Calculated properties

- substitutional Al on Cu sites at the θ-CuAl<sub>2</sub> (112)[1-10] symmetric tilt boundary, solute coverage 1.21 atoms/nm²: r2SCAN meta-GGA (remark: not checked against measurements; may include another fault beside the boundary; a lower structure may exist) minimum E<sub>seg</sub> with respect to an equivalent bulk CuAl<sub>2</sub> site (negative if bound) -0.21 eV
- a-Si<sub>3</sub>N<sub>4</sub> with 4.3 NH<sub>2</sub>/nm² and 4.3 NH/nm², reaction N-H* + SiMe2(nBu)(NMe2) → N-SiMe2(nBu)* + HNMe2 (SiMe2(nBu)(NMe2) = butyl(dimethylamino)dimethylsilane), surface cell area 2.33 nm²: HSE06-D3(BJ)//r2SCAN+rVV10 (remark: r2SCAN+rVV10 missed its lab check on barriers; its edge-sharing tetrahedra may be unusually reactive; one patch of a glass that a learned potential made; the slab has a lower form) barrier height measured from the adsorbed state 1.34 eV, saddle-point energy relative to the isolated reactants 0.41 eV
- monolayer H-terminated Si(111) (one H per top Si atom) after adsorbing 5.2 HCl molecules per nm², reaction HCl(g) → HCl(surface, split or whole), 1.15 nm² supercell: rev-vdW-DF2//r2SCAN+rVV10 (remark: r2SCAN+rVV10 missed its lab check on metals; a rebuilt layer, which a real surface needn't reach) average reaction energy from zero to this coverage -0.66 eV, ΔE<sub>r</sub> averaged over the coverage interval starting at 3.5 nm⁻² and ending at this coverage -0.69 eV
- YAl3N4 in Cm, interstitial C, an ordered alloy: HSE06 hybrid DFT (remark: a lower state may be missing; the host's gap may be too narrow; this method missed its lab check) E(4+/2+) - E<sub>VBM</sub> 0.81 eV, E<sub>CBM</sub> - E(4+/2+) 2.93 eV, E(2+/+) - E<sub>VBM</sub> 1.86 eV, E<sub>CBM</sub> - E(2+/+) 1.88 eV, E(-/2-) - E<sub>VBM</sub> 3.02 eV, E<sub>CBM</sub> - E(-/2-) 0.72 eV
- (La, Nb) co-doped monoclinic Hf<sub>0.5</sub>Zr<sub>0.5</sub>O<sub>2</sub> (P21/c) with 12.5% La and 12.5% Nb on the cation sites, fully relaxed Hf<sub>12</sub>Zr<sub>12</sub>La<sub>4</sub>Nb<sub>4</sub>O<sub>64</sub> supercell, one special quasi-random structure: HSE06 hybrid DFT (remark: not checked against measurements) tr(ε<sub>∞</sub>)/3 4.49
- quartz (silica) in P3<sub>2</sub>21, #154, pair made of a S dopant on an O site and a Ga dopant on a Si site (SO–GaSi), charge -1, atom: O with 1 Si at 1.58 Å and 1 Ga at 1.82 Å, 1.8 Å from the defect: HSE06 ΔSCF on r2SCAN geometries (remark: such values missed their lab check) O 1s core-level shift relative to the perfect crystal -2.45 eV
- GaAs in F-43m, ordered alloy with P on 1 of 4 As sites, neutral Ga4As3P cell of symmetry P-43m: GGA-PBEsol average lattice constant a (per host unit cell) 5.605 angstrom
- Ga<sub>2</sub>O<sub>3</sub> (amorphous), O atom (bonded to 3 Ga at 1.95 to 2.06 Å), quenched sample no. 3, free of defects: r2SCAN meta-GGA (remark: such values missed their lab check; a learned potential made the glass) C_Q(¹⁷O) 3.75 MHz, quadrupole asymmetry parameter η 0.76
- fcc copper, Si substitutional (SiCu): GGA-PBEsol (remark: this method missed its lab check) relaxation volume 0.8 Å3, strain derivative of the formation energy under tensile biaxial strain in the (111) plane -11 meV/%, dE_f/dε (uniaxial stress ∥ [100], tensile ε > 0) -2 meV/%
- non-crystalline Ga-Zn oxide of metal composition Ga:Zn = 2:1, O atom (bonded to 3 Ga; 2.84 Å from the defect) at an O vacancy holding two H (charge +2; as one H on metal and a hydroxyl; the missing O was bonded to 3 Ga; nearest metals Ga at 1.6 Å, Ga at 2.0 Å, Ga at 2.7 Å, Ga at 3.4 Å and Ga at 3.4 Å): r2SCAN meta-GGA (remark: such values missed their lab check; a learned potential made the glass; includes a lasting rearrangement of the glass; the sign means little, as η is near 1) C_Q(¹⁷O) 4.66 MHz, quadrupole asymmetry parameter η 0.91
- [V(H<sub>2</sub>O)<sub>6</sub>]2+ in water, octahedral, spin multiplicity 4: B3LYP-D4/C-PCM with 12 explicit outer waters mean vanadium–oxygen distance for inner-sphere water ligands 2.176 angstrom, average number of hydrogen bonds donated to outer-sphere water molecules 12, mean H-bond count with outer waters (solute as acceptor) 5
- single Cu adatom on chlorinated monoclinic HfO2(-111), with 2.3 terminal Cl and 6.9 bridging Cl per nm², with any surface reaction taken into account: GGA-PBEsol (remark: the same calculation in r2SCAN+rVV10 missed its lab check; it reacts with the surface, and a lower structure may well be missing) E<sub>b</sub> = E<sub>slab</sub> + E<sub>atom</sub> − E<sub>slab</sub>+atom 1.96 eV
- gas-phase reaction BH2I → BH + HI: transition-state theory on ωB97M(2)//PBE0-D3(BJ) (remark: not checked against measurements; the saddle lies below the separated products) log10 of the first-order rate coefficient at the high-pressure limit, in s⁻¹, at 200 °C -31.0, log10 of the first-order rate coefficient at the high-pressure limit, in s⁻¹, at 300 °C -23.0, log10 of the first-order rate coefficient at the high-pressure limit, in s⁻¹, at 400 °C -17.3
- amorphous In-Zn oxide (In:Zn = 1:1), Zn atom (bonded to 5 O; 3.30 Å from the defect) at an O vacancy holding one H (charge +1; as H on metal; the missing O was bonded to 4 In; nearest metals In at 2.1 Å, In at 2.2 Å, In at 2.2 Å, In at 2.4 Å and Zn at 3.5 Å): r2SCAN meta-GGA (remark: not checked against measurements; a learned potential made the glass; without the cell's charged background, about 0.2 eV higher per unit of positive charge; with the core hole its sign may differ) ΔE<sub>B</sub>(Zn 1s, initial state) with respect to the pristine-film Zn average -0.29 eV, initial-state contribution to the Zn 1s binding energy shift, referenced to the same atom with no defect present -0.06 eV
- one Bi atom on a free-standing octahedral (1T) PtSe<sub>2</sub> monolayer missing one Se atom from the upper face and a nearest Se atom from the lower face: RPBE on r2SCAN+rVV10 geometries (remark: not checked against measurements; leaving the opening costs more) energy barrier for passing through the monolayer from the landing site 1.75 eV
- CHCCHCCCH(ads) on Ru(10-11): rev-vdW-DF2 total net Bader charge summed over the adsorbate atoms -1.23 e, adsorption-induced work function change at a coverage of one adsorbate per 0.93 nm² -0.59 eV, top harmonic vibrational frequency of the adsorbed species 3020 cm⁻¹
- amorphous In-Ga-Zn oxide (In:Ga:Zn = 2:1:1), O vacancy (charge +1; the missing O was bonded to 3 In and 1 Zn; nearest metals Zn at 1.9 Å, In at 2.0 Å, In at 2.4 Å, In at 2.7 Å and Zn at 3.5 Å): r2SCAN meta-GGA (remark: not checked against measurements; a learned potential made the glass; this form is never the stable one in HSE06) standard deviation of the complete electron paramagnetic resonance line shape from hyperfine coupling to indium, gallium and hydrogen nuclei 213.2 mT, standard deviation of the full EPR spectrum due to In, Ga and H hyperfine splittings excluding the largest-contributing nucleus 13.6 mT, spin delocalization (participation ratio, fraction of the ~170-atom cell) 0.061
- the aqueous cleavage of the Si-O bond of Si(CH3)3-OSiH3 (a cluster model of a low-k organosilicate) by H2SO4, 3 further explicit waters, etchant at 1 mol/L, its parts already together, direct path with no adduct: ωB97M-V/SMD//B3LYP-D4 (remark: this method missed its lab check) ΔE<sub>el</sub>(separated reactants → reactant complex) -41.6 kJ mol⁻¹, electronic energy of the transition state relative to the separated reactants (Si-O forms, Si-O breaks and 2 H transfers) 32.1 kJ/mol, E<sub>elec</sub>(PC) rel. to isolated reactants -34.0 kJ mol⁻¹
- gas-phase dissociative ionization e⁻ + GeMe3(NEt2) → GeMe3⁺ + NEt2 + 2 e⁻: B2GP-PLYP-D3(BJ)//ωB97X-D3(BJ) (remark: not checked against measurements) thermochemical reaction threshold ΔE(0 K) 9.50 eV
- gaseous InMe2(iBu), name: isobutyldimethylindium: r2SCAN-D4//ωB97X-D3(BJ) (remark: not checked against measurements) first vertical ionization energy 8.18 eV, adiabatic ionisation potential (AIP) 7.28 eV, electron affinity (adiabatic) 0.40 eV, vertical detachment energy of the anion 1.08 eV
- O<sub>3</sub> on an amorphous InGaZnO<sub>4</sub> film surface with [OH] = 6.9 nm⁻², molecular adsorption, coverage 0.86 nm⁻²: r2SCAN+rVV10 (remark: not checked against measurements; one small patch, and a learned potential made the glass; the surface is metastable, as it has a lower form; a bond of the surface opens) adsorption energy (negative if bound) -0.85 eV
- elementary step SiH<sub>3</sub>N(CH<sub>3</sub>)<sub>2</sub>* → N(CH<sub>3</sub>)<sub>2</sub>* + SiH<sub>3</sub>* on Ni-terminated δ-phase Ni<sub>2</sub>Si(100) (b < a < c setting): RPBE//rev-vdW-DF2 (remark: not checked against measurements) energy of reaction with all species adsorbed separately -0.08 eV
- an isolated pair of neutral Zr and Os atoms, lowest electronic state found, relative to the separate atoms: scalar-relativistic ωB97M-V (remark: not checked against measurements; lacks spin-orbit coupling, which matters here) interaction energy at a separation of 1.1 Å 132.7 eV, interaction energy at a separation of 1.2 Å 78.42 eV, interaction energy at a separation of 1.3 Å 44.98 eV, interaction energy at a separation of 1.4 Å 24.28 eV, interaction energy at a separation of 1.5 Å 11.60 eV, interaction energy at a separation of 1.6 Å 4.003 eV
- O3 adsorbed on bare Al(111), coverage 0.91 per nm², intact: r2SCAN+rVV10 (remark: a lower site may have been missed; at best metastable, as a reacted form is lower in r2SCAN+rVV10; some Bader basins are ill defined) q<sub>ads</sub> (Bader, net) -1.86 e
- amorphous mixed oxide of indium, gallium and zinc in the atomic proportions 1:2:1, O atom (bonded to 2 In and 2 Ga at 1.88 to 2.41 Å), quenched sample no. 2, free of defects: r2SCAN meta-GGA (remark: such values missed their lab check; a learned potential made the glass) C_Q(¹⁷O) 3.46 MHz, quadrupole asymmetry parameter η 0.66
- IrCl* → Ir* + Cl* on O-precovered Ir(111) (9.7 O/nm²), supercell area of 1.03 nm²: optB88-vdW//rev-vdW-DF2 (remark: the same calculation in rev-vdW-DF2 missed its lab check on clean surfaces' barriers; the barrier may be too high, as the path starts above the reactants' lowest state; the saddle has no imaginary mode on a rigid slab; the layer rearranges into a higher form than its reference, and a lower one may exist; the search may have missed a lower arrangement of the layer) ΔE<sub>TS</sub> relative to the clean surface (gas-phase reference for both) 1.36 eV
- wurtzite Al<sub>0.75</sub>Sc<sub>0.25</sub>N alloyed with Y at 8.33% of the cation sites, film orientation (0001), +1% biaxial strain, single quasi-random Al<sub>32</sub>Sc<sub>12</sub>Y<sub>4</sub>N<sub>48</sub> supercell, mono-domain: GGA-PBEsol (remark: the same calculation in r2SCAN+rVV10 missed its lab check) clamped-film piezoelectric coefficient d<sub>33</sub>,f along the film normal 15.60 pm/V
- gaseous SiH3CH3: ωB97X-D3(BJ) electric dipole magnitude 0.83 D
- CF* → C* + F* on Rh(211): r2SCAN+rVV10//rev-vdW-DF2 (remark: not checked against measurements; the slab's lower magnetic state isn't used) energy of reaction with all species adsorbed separately -0.81 eV
- amorphous In-Ga oxide (In:Ga = 1:2), O atom (bonded to 2 In and 1 Ga; 3.17 Å from the defect) at an O vacancy (charge 0; the missing O was bonded to 1 In and 2 Ga; nearest metals Ga at 1.4 Å, Ga at 2.0 Å, In at 2.1 Å, Ga at 3.4 Å and Ga at 3.4 Å): r2SCAN meta-GGA (remark: not checked against measurements; a learned potential made the glass; with the core hole its sign may differ) ΔE<sub>B</sub>(O 1s, initial state) with respect to the pristine-film O average 0.01 eV, initial-state contribution to the O 1s binding energy shift, referenced to the same atom with no defect present -0.11 eV
- the gas-phase dissociative ionization e⁻ + BMe(OH) → B(OH) + CH3⁺ + 2 e⁻: CCSD(T)//ωB97X-D3(BJ) (remark: not checked against measurements) thermochemical reaction threshold ΔE(0 K) 12.06 eV
- SnAuLa in P6<sub>3</sub>mc, #186, r2SCAN-optimized geometry: HSE06 + Boltzmann transport with a constant relaxation time (remark: the same calculation in r2SCAN missed its lab check on Hall coefficients for a constant mean free path; its Fermi surface is small, so slight doping could change this greatly) 295 K ordinary Hall coeff. (low field, B along a, − for electrons, + for holes) 408 ×10⁻¹⁰ m³/C, ordinary Hall resistivity per unit field ρ<sub>H</sub>/B at 295 K for weak B along c (negative for electron-like conduction) 546 ×10⁻¹⁰ m³/C, ordinary Hall coefficient R<sub>0</sub> in the weak-field limit at 295 K, averaged over directions (negative for electron-like carriers) 454 ×10⁻¹⁰ m³/C